Calculated properties

[HSE] Ta2Mo3 [P4/mmm], (1 1 0) slab, thickness t = 4.5 Å: work function = 4.55 eV